DFT results

* monoclinic Pt6CoFe2Hf3 (C2/m, #12): MACE-MPA-0 (machine-learned potential) bulk modulus 236 GPa
* tetragonal ordered Cd0.6Hg0.4Se0.2Te0.8 (I-4m2, #119): GGA-PBEsol bulk modulus 43 GPa
* orthorhombic TiNbSi (Fmmm, #69): GGA-PBEsol bulk modulus 175 GPa
* tetragonal ZnRhPtTi (I-4m2, #119): GGA-PBEsol bulk modulus 217 GPa
* Hf3VC4 (Pm-3m): PET-MAD-S 1.6 (machine-learned potential) bulk modulus 235 GPa
* CuAsN2 (I-42d): PET-OMAD-S (machine-learned potential) bulk modulus 161 GPa
* Cd3Sn3S4Se2 (P3m1): r2SCAN meta-GGA bulk modulus 66 GPa
* tetragonal Cu2IrTa (I4/mmm, #139): PET-MAD-S 1.6 (machine-learned potential) bulk modulus 207 GPa
* hexagonal Hf2N2S (P6_3/mmc, #194): GGA-PBEsol bulk modulus 184 GPa
* rhombohedral AgCaSeI (R-3m, #166): PET-OMat-S+D3(BJ) (machine-learned potential) bulk modulus 29 GPa
* Cs2Rb2OBr2 (I4/mmm): SevenNet-0 (machine-learned potential) bulk modulus 12 GPa
* tetragonal CdPb6Te7 (I4/mmm, #139): GFN1-xTB (tight binding) bulk modulus 84 GPa
* rhombohedral ZnCuIrBa (R3m, #160): GGA-PBEsol bulk modulus 70 GPa
* triclinic SnCdNa2Se3S (P1, #1): GGA-PBEsol bulk modulus 24 GPa
* hexagonal BaGe2Sn3 (P6/mmm, #191): GGA-PBEsol bulk modulus 47 GPa
* tetragonal BiSnAg4 (P4/mmm, #123): PET-OMat-S (machine-learned potential) bulk modulus 64 GPa